Computed values

PET-OMat-S (machine-learned potential) gives the lithium strontium phosphide LiSrP [P-62m] (remark: without LO-TO splitting) a highest Γ-point phonon frequency of 330 cm-1.